We ran r2SCAN+rVV10 on the (010) surface of FeAsS (space group P21/c) (5.6 Å film) (remark: doubtful) and found that its E_vac − E_CBM is 4.75 eV.

When the (110) facet of FePd₃ (space group Pmmm) (6.7-Å-thick slab) is calculated with DFT (PBE), the work function is 4.97 eV.

We ran DFT (PBEsol) on NbWTi2O8 (space group Immm) (remark: doubtful: the average over energy may be far from the value at the Fermi level itself, and can even change the other way) and found that its mean density of states in a window of roughly ±0.4 eV centred on EF is 0.496 states/eV per atom.

When ordered CaTe₀.₅Se₀.₅ (space group P4/mmm) is calculated with DFT (LDA), the Voigt–Reuss–Hill shear modulus is 33.01 GPa, the VRH-averaged elastic modulus E is 81.03 GPa, the enthalpy of mixing ΔH_mix from the Fm-3m end members CaTe and CaSe is 47.70 meV atom⁻¹, the Poisson's ratio from the Hill-averaged bulk and shear moduli is 0.227, the longitudinal sound velocity vl (polycrystalline) is 4.652 km/s and the polycrystalline shear wave velocity is 2.763 km/s.